Simulation summary

[DD-r2SCANH with spin-orbit coupling] RuSi2Se2 (P21/c, #14): theoretical band gap = 1.15 eV
[r²SCAN] Mg5In2Ga (I4/mcm, #140), (321) face: work function = 3.84 eV